According to GFN1-xTB (tight binding), 3R-MoS2 (R3m) (remark: doubtful: it relaxed to a cell whose proportions differ from the given one's by over 8%) has a lowest q = 0 optical phonon frequency ν_opt (minus sign if imaginary) of 239.8 cm^-1.
At the TPSS level, orthorhombic Hf3MoN2 (Amm2) (on the lattice of Hf3ZrN2) shows a density of states within about 0.2 eV of the Fermi energy of 0.534 states/eV per atom.
According to TPSS, hexagonal titanium diboride has a theoretical E_gap of 0.00 eV. When it is measured, the band gap is 0 eV (a metal, no gap).
According to rev-vdW-DF2, hexagonal WC (P-6m2) (+2.4% shear strain between [1-100] and [11-20]) (remark: without LO-TO splitting) has an ω_max(Γ) of 619 cm^-1.
At the LDA level, tetragonal ordered Ag3Zn0.5Mg0.5 (P4/mmm) (remark: doubtful: the k-mesh, or the interpolation on it, may be too coarse) shows a density of states within about 0.2 eV of the Fermi energy of 0.271 states/eV per atom.
According to rev-vdW-DF2, Ge2As2Te5 (P-3m1) (+0.5% uniaxial strain along [11-20]) has an E(ε) − E(0) of 0.143 meV/atom and a σ_uniaxial (tensile > 0) of 0.342 GPa.
At the HSE06 level, orthorhombic CsSnClI2 (Pmmm) (-1.5% uniaxial strain along [010], other dimensions held) shows a theoretical E_gap of 2.30 eV.
According to HSE06@PBE, paraelectric LiNbO3 (R-3c) has a theoretical Eg (direct) of 4.609 eV. Measurements on LiNbO3 (R3c) find a smallest direct gap of 3.9 eV (single crystal, 298 K, direct transition).
At the rVV10 level, orthorhombic AlB3As4 (Imm2) shows a theoretical Eg (direct) of 0.712 eV.
At the PBEsol level, monoclinic ScGaAl6N8 (C2/m) (+1.5% biaxial strain in the (100) plane, other dimensions held) shows a hole conductivity effective mass (directional harmonic mean) of 0.514 m_e, an E(ε) − E(0) of 6.576 meV/atom and a mean in-plane stress σ∥ (positive = tensile) of 7.842 GPa.
At the PW91 level, LaYO3 (P3m1) (+1.2% biaxial strain in the (0001) plane) (remark: doubtful) shows a hole conductivity effective mass (directional harmonic mean) of 1.206 m_e.
At the r²SCAN level, monoclinic LaYCo4Cd4As4 (Pm) shows a density of states within about 0.4 eV of the Fermi energy of 0.607 states/eV per atom.